Simulation summary

PBEsol, Reuss's bound at 300 K predicts that Th3Sb4 in I-43d has a bulk modulus in the Reuss approximation at 300 K calculated with the PBEsol functional of 83.9 GPa.
PBEsol, Reuss's bound at 300 K gives LaTcPO in P4/nmm a bulk modulus in the Reuss approximation at 300 K calculated with the PBEsol functional of 100 GPa.
PBEsol, Reuss's bound at 300 K gives PrB2C2 in P4/mbm a bulk modulus in the Reuss approximation at 300 K calculated with the PBEsol functional of 153 GPa.
PBEsol, Reuss's bound at 300 K predicts that rock-salt ScS in Fm-3m has a bulk modulus in the Reuss approximation at 300 K calculated with the PBEsol functional of 104.4 GPa.
PBEsol, Reuss's bound at 300 K gives BaSi6 in Cmcm a bulk modulus in the Reuss approximation at 300 K calculated with the PBEsol functional of 75 GPa.
PBEsol, Reuss's bound at 300 K predicts that MgZn12 in I4/mmm has a bulk modulus in the Reuss approximation at 300 K calculated with the PBEsol functional of 73.6 GPa.
PBEsol, Reuss's bound at 300 K predicts that Zr2SnC MAX phase has a bulk modulus in the Reuss approximation at 300 K calculated with the PBEsol functional of 134.7 GPa.
PBEsol, Reuss's bound at 300 K gives Y4PtGa12 in Im-3m a bulk modulus in the Reuss approximation at 300 K calculated with the PBEsol functional of 84.9 GPa.
PBEsol, Reuss's bound at 300 K predicts that LiIr2Ge in Fm-3m has a bulk modulus in the Reuss approximation at 300 K calculated with the PBEsol functional of 220.7 GPa.
PBEsol, Reuss's bound at 300 K gives rock-salt HoAs a bulk modulus in the Reuss approximation at 300 K calculated with the PBEsol functional of 82.6 GPa.
PBEsol, Reuss's bound at 300 K gives Th3SiC in Cmcm a bulk modulus in the Reuss approximation at 300 K calculated with the PBEsol functional of 90 GPa.
PBEsol, Reuss's bound at 300 K predicts that NaCl-type YbS has a bulk modulus in the Reuss approximation at 300 K calculated with the PBEsol functional of 68.2 GPa. Experiment gives it a bulk modulus of 72 GPa.
PBEsol, Reuss's bound at 300 K predicts that Sc2Rh5GaB2 in P4/mbm has a bulk modulus in the Reuss approximation at 300 K calculated with the PBEsol functional of 207.4 GPa.
PBEsol, Reuss's bound at 300 K gives LuRh2In in Fm-3m a bulk modulus in the Reuss approximation at 300 K calculated with the PBEsol functional of 150.6 GPa.
PBEsol, Reuss's bound at 300 K predicts that Mg2Rh5GeB2 in P4/mbm has a bulk modulus in the Reuss approximation at 300 K calculated with the PBEsol functional of 200 GPa.
PBEsol, Reuss's bound at 300 K gives KPd2Si2 in I4/mmm a bulk modulus in the Reuss approximation at 300 K calculated with the PBEsol functional of 58.3 GPa.